Calculated properties

* NbNi₂ in P6/mmm: DFT-LDA formation energy -0.17 eV/atom